First-principles data

## icosahedral boron arsenide (B₆As)
HSE06, on the structure from r²SCAN+rVV10 results
ε∞ (HSE06): 7.13